First-principles data

At the r2SCAN+rVV10 level, Ba3CeSe7 (Imm2) shows a ⟨V_Bader⟩(Ba) of 27.2 Å^3, a ⟨V_Bader⟩(Ce) of 19.1 Å^3 and a ⟨V_Bader⟩(Se) of 34.1 Å^3.

At the r2SCAN+rVV10 level, PbIrBr6 (C2/m) shows a ⟨V_Bader⟩(Pb) of 25.5 Å^3, a ⟨V_Bader⟩(Ir) of 15.9 Å^3 and a ⟨V_Bader⟩(Br) of 34.2 Å^3.

At the DFT-r2SCAN level, MgMnPdAu (F-43m) shows a ⟨V_Bader⟩(Mg) of 5.4 Å^3, a ⟨V_Bader⟩(Mn) of 12.0 Å^3, a ⟨V_Bader⟩(Pd) of 21.8 Å^3 and a ⟨V_Bader⟩(Au) of 25.3 Å^3.

At the DFT-r2SCAN level, ScRu5Al4 (P4/mmm) shows a ⟨V_Bader⟩(Sc) of 9.5 Å^3, a ⟨V_Bader⟩(Ru) of 21.6 Å^3 and a ⟨V_Bader⟩(Al) of 5.3 Å^3.

At the r2SCAN+rVV10 level, Tl8NpSe6 (R-3) shows a ⟨V_Bader⟩(Tl) of 32.5 Å^3, a ⟨V_Bader⟩(Np) of 20.9 Å^3 and a ⟨V_Bader⟩(Se) of 31.9 Å^3.

According to r2SCAN+rVV10, Tl2CaPbI6 (R3) has a ⟨V_Bader⟩(Tl) of 35.1 Å^3, a ⟨V_Bader⟩(Ca) of 14.7 Å^3, a ⟨V_Bader⟩(Pb) of 26.6 Å^3 and a ⟨V_Bader⟩(I) of 53.0 Å^3.

At the DFT-r2SCAN level, La2RhIr3Si4 (P-4m2) shows a ⟨V_Bader⟩(La) of 19.4 Å^3, a ⟨V_Bader⟩(Rh) of 18.8 Å^3, a ⟨V_Bader⟩(Ir) of 23.4 Å^3 and a ⟨V_Bader⟩(Si) of 12.1 Å^3.

At the DFT-r2SCAN level, Ce4O4Se3 (Amm2) shows a ⟨V_Bader⟩(Ce) of 19.0 Å^3, a ⟨V_Bader⟩(O) of 14.1 Å^3 and a ⟨V_Bader⟩(Se) of 30.5 Å^3.